DFT results

Crystal  Space group  Functional  Result
LiTl3Zr2S6  C2/m  r2SCAN meta-GGA  n(Tl 6s) per atom summed over filled states 1.8; centroid of the occupied Tl 6s PDOS (E$_{VBM}$ = 0) -4.87 eV; n(Tl 6p) per atom summed over filled states 0.9; n(Zr 4d) per atom summed over filled states 2.6; n(S 3p) per atom summed over filled states 4.7; centroid of the occupied S 3p PDOS (E$_{VBM}$ = 0) -2.79 eV
Sc$_{2}$PdSi$_{2}$  #12  r2SCAN meta-GGA  formation energy from the elements -0.95 eV per atom
Co$_{8}$N  #225  r2SCAN meta-GGA  compression modulus 221 GPa
Ag6SeCl12  R-3  r2SCAN+rVV10  n(Ag 4d) per atom summed over filled states 9.7; occupied Ag 4d band centre relative to E$_{F}$ -2.67 eV; n(Se 4p) per atom summed over filled states 3.0; n(Cl 3p) per atom summed over filled states 5.4; occupied Cl 3p band centre relative to E$_{F}$ -2.95 eV
Mg$_{2}$Pd$_{3}$Sn  #164  r2SCAN meta-GGA  compression modulus 119 GPa
Ag2CuF4  Cmmm  r2SCAN + SOC  magnetization due to electron spin 0.10 T
Co2Rh2Pt  C2/m  r2SCAN meta-GGA  n(Co 3d) per atom summed over filled states 7.6; occupied Co 3d band centre relative to E$_{F}$ -2.85 eV; n(Rh 4d) per atom summed over filled states 8.3; occupied Rh 4d band centre relative to E$_{F}$ -2.90 eV; n(Pt 5d) per atom summed over filled states 8.9; occupied Pt 5d band centre relative to E$_{F}$ -3.83 eV
Ca$_{3}$Rh  #176  r2SCAN meta-GGA  cell volume per atom 30.1 Å3/atom
NbWMo$_{4}$  #12  r2SCAN meta-GGA  compression modulus 263 GPa
Rb$_{3}$Cd$_{2}$NiF$_{9}$  #164  r2SCAN+U  avg. Bader charge (Rb) 0.91 e; avg. Bader charge (Cd) 1.49 e; avg. Bader charge (Ni) 1.50 e; avg. Bader charge (F) -0.80 e
Cu5Au6Ga  Immm  r2SCAN meta-GGA  shortest Cu–Au bond length 2.66 Å; shortest Au–Ga bond length 2.70 Å
Rb$_{4}$TlLa$_{3}$O$_{8}$  #166  r2SCAN shifted to the HSE06 gap  n$_{∞}$ 1.95; clamped-ion dielectric permittivity ε(∞) 3.79; index of refraction n for 589 nm light 2.02; optical birefringence (λ → ∞) 0.110; birefringence at 589 nm 0.133; direct-transition absorption onset at α = 1 × 10⁴ cm⁻¹ 2.87 eV
La$_{2}$AgS$_{4}$  #14  r2SCAN shifted to the HSE06 gap  n$_{∞}$ 2.63; clamped-ion dielectric permittivity ε(∞) 6.93; index of refraction n for 589 nm light 2.83; optical birefringence (λ → ∞) 0.055; birefringence at 589 nm 0.056; Abbe number (ν$_{d}$) 9.6
Ca$_{5}$Se$_{4}$S  #71  r2SCAN+rVV10  electron m* (∥ b) 0.39 m_e; m$_{e}$* along a 0.41 m_e; electron effective mass along the c axis 0.43 m_e
Ba2InOsO6  Fm-3m  r2SCAN meta-GGA  largest magnetic moment from the spin density integrated over an atomic sphere 1.36 μB
CsTa2S4  Pnnm  r2SCAN+rVV10  ε$_{2}$^inter(3 eV) 8.3; ε$_{2}$^inter(5 eV) 6.2